HSE06 on r2SCAN geometries gives an In atom (bonded to 6 O at 2.09 to 2.24 Å) in underdense amorphous InGaZnO4 of density 5.24 g/cm³ (pristine, quenched model 6) (remark: such values missed their lab check, which had only other elements; a learned potential made the glass) a ¹¹⁵In NQCC (C_Q) of 153 MHz.